First-principles data

- Nb2PtNiSi2 (P21/m): PBEsol avg. 1NN shell distance (Nb site) 2.851 angstrom